Computed values

| compound | symmetry | theory | result |
|---|---|---|---|
| MnZn2O3 | #9 | r²SCAN+U, an upper bound | stabilisation energy of the polar phase relative to the non-polar reference 39.5 meV per atom; polarisation switching energy barrier Eb 39.5 meV per atom |
| Bi6PbO12 | #2 | r2SCAN | volumetric mass density 9.27 g cm⁻³; ΔE vs. competing phases 31 meV per atom; cohesive energy of the solid 3.82 eV atom⁻¹ |